When orthorhombic Bi₂MgRa₂ (space group No. 72) is calculated with r2SCAN+rVV10, the Mg–Bi nearest-neighbor distance is 2.95 Å and the Ra–Mg nearest-neighbor distance is 3.66 Å.